First-principles data

At the PBEsol level, WTiSiGe₃ (C2, no. 5) shows an enthalpy of formation of -0.3 eV atom⁻¹.